## reaction Ir(C2H4)2(acac)* → Ir(C2H4)2* + acac* on Ir(211) precovered with 6.6 CH3 per nm², 1.82 nm² cell, acac: acetylacetonate
harmonic transition-state theory on optB88-vdW//rev-vdW-DF2 results
remark: the same calculation in rev-vdW-DF2 missed its lab check on clean surfaces' barriers; the barrier may be far too high, as the path may not begin at the reactant's lowest pose; DFT didn't follow the whole path; may be too fast, as any rise to the separated fragments isn't counted
log10 of the forward rate constant in s⁻¹ at 200 °C: 0.1
log10 of the forward rate constant in s⁻¹ at 300 °C: 1.9
log10 of the forward rate constant in s⁻¹ at 400 °C: 3.2